DFT results

Calculations on TaW3 (space group R-3m) with PET-OMAD-S (machine-learned potential) yield an E_form of -0.05 eV/atom.
With PBEsol, we obtain for KNaY4Cu2S8 (space group Amm2) an E_form of -1.71 eV/atom.
With rSCAN, we obtain for AuAg9InBi (space group Amm2) (remark: doubtful: it includes the strain energy of another functional's geometry) an E_form of 0.01 eV/atom.
With PBE, we obtain for Ti2AlSi3 (space group Amm2) (remark: doubtful: it includes the strain energy of another functional's geometry) an E_form of -0.54 eV/atom.
Calculations on a sheet of YInTe2Cl2 (space group Pc) (1 layer) with PET-OMat-S+D3(BJ) (machine-learned potential) yield an E_form of -1.29 eV/atom.
With r2SCAN, we obtain for HfSiC2 (space group P3m1) (remark: doubtful: it includes the strain energy of another functional's geometry) an E_form of -0.25 eV/atom.
Calculations on Sb2S3 (space group C2/m) with r2SCAN (remark: doubtful: it includes the strain energy of another functional's geometry) yield an E_form of -0.25 eV/atom. When Sb2S3 (stibnite, Pnma) is measured, the formation enthalpy is -151.4 kJ/mol (298.15 K).
Calculations on Hf3GeO8 (space group C2/m) with LDA yield an E_form of -3.42 eV/atom.
Calculations on yttrium scandate (space group R-3) with PBEsol yield an E_form of -3.63 eV/atom.
Calculations on InGaAl2O6 (space group Cm) with PBE (remark: doubtful: it includes the strain energy of another functional's geometry) yield an E_form of -2.27 eV/atom.
Calculations on α-cristobalite GeO2 (space group P41212) with PBEsol (remark: doubtful: it includes the strain energy of another functional's geometry) yield an E_form of -1.62 eV/atom. In experiments on GeO2 (phase not stated), the formation enthalpy is -580 kJ/mol (298 K).
Calculations on cubic lanthanum oxide with PBE (remark: doubtful: it includes the strain energy of another functional's geometry) yield an E_form of -3.43 eV/atom. When La2O3 (P-3m1) is measured, the formation enthalpy is -430.5 kcal/mol, or -3.734 eV/atom (298 K).